DFT results

## niobium metal (space group Im-3m, cubic), unsupported 0.66-nm-thick nanosheet with (100) faces, made, at 300 K, for charge transport in the [011] direction in a slab of 4 atomic planes
RPBE on rescaled r²SCAN geometries results
remark: not checked against measurements; functionals differ widely on its moments
ballistic conductance per unit width: 9.19 G₀/nm
conductance per unit cross-section in the ballistic limit: 1.07 ×10¹⁵ S/m²
(G_bal/A)/(G_bal/A)_bulk: 0.581
conductivity relative to bulk at the same constant relaxation time: 0.371
G↑/(G↑ + G↓) in the ballistic limit (↑ = majority spin): 55 %

## IGZO (space group P2/m, monoclinic), W_In-V_Ga, Ga and Zn ordered in rows, charge +2, spin 1, on the In site with 6 O at a mean 2.19 Å, about C1 symmetry, nucleus: W with 7 O at 1.79 to 2.44 Å, part of the defect, 4.5 Å from the atom with the most spin
r²SCAN on HSE06 geometries results
site spin magnetisation (Voronoi-cell integration): 0.000 electrons

## fluorine-doped silicate glass (SiOF) with 7 at% F (Si36F8O68 supercell), reaction Si-F + HCl → Si-Cl + HF of one molecule with one Si-F bond, at one 1.58 Å bond picked as typical, with the attacked Si bonded to F at 1.58, O at 1.60, O at 1.60 and O at 1.63 Å, and the leaving F to 1 Si, at the transition state
r²SCAN+rVV10 results
remark: the glass is a bond-switching model
Bader charge on the attacked Si atom: 3.22 e
Bader charge on the leaving F atom: -0.78 e
net Bader charge on the reacting molecule's Cl: -0.57 e
Bader charge on the transferred H atom: 0.58 e

## solution-phase reaction Si(NH2)3(OSiH3) + H2O → Si(OH)(NH2)3 + SiH3(OH) (solvent: water), undissociated species, c = 1 mol/L, pure H2O as implicit solvent only
r²SCAN-D4/SMD//B3LYP-D4 results
remark: checked against only a few measurements
G(products) − G(reactants) at 25 °C: 6.6 kJ mol⁻¹

## amorphous In-Ga-Zn oxide (In:Ga:Zn = 1:3:6), Zn atom (bonded to 4 O; 2.46 Å from the defect) at interstitial H (charge -1; as a hydroxyl; nearest metals Ga at 2.4 Å, Zn at 2.5 Å, Zn at 2.6 Å, Zn at 2.7 Å and Ga at 2.9 Å)
HSE06 on r²SCAN geometries results
remark: such values missed their lab check; a learned potential made the glass; metals trap two of the electrons, and in HSE06 such forms are almost never as stable as charge +1; includes a lasting rearrangement of the glass
⁶⁷Zn quadrupole coupling constant (C_Q): 21.2 MHz

## *MoCl4 + *SiH3 → *MoCl3 + *SiH3Cl on Si-terminated Mo3Si(110)
rev-vdW-DF2 results
remark: this method missed its lab check
activation energy relative to the separately adsorbed reactants: 0.74 eV

## the gas-phase reaction HfCpCl3 + Si(OCH3)(OSiH3)3 → Hf(OSi(OSiH3)3)Cl3 + cyclo[CH(CH3)CHCHCHCH], second reactant: a molecular model of a methoxy group; surface modeled: silica
ωB97M-V//ωB97X-D3(BJ) results
remark: not checked against measurements
heat of reaction ΔH at 298 K: -45.5 kJ mol⁻¹
Gibbs free energy of reaction at 100 °C and 1 bar: -34.3 kJ mol⁻¹
Gibbs free energy of reaction at 200 °C and 1 bar: -31.7 kJ mol⁻¹
Gibbs free energy of reaction at 300 °C and 1 bar: -29.2 kJ mol⁻¹
Gibbs free energy of reaction at 400 °C and 1 bar: -26.7 kJ mol⁻¹

## gas-phase reaction Al(iPr-amd)Cl2 → AlHCl2 + CH3CH(CH3)NC(CH3)NC(CH3)CH3, iPr-amd: N,N'-diisopropylacetamidinate
optB88-vdW//PBE0-D3(BJ) results
remark: the same calculation in ωB97M-V missed its lab check on main-group barriers; the saddle lies below the separated products; a bond opens before this saddle, over an unknown barrier
activation enthalpy ΔH‡ at 298 K, one step: 159.1 kJ mol⁻¹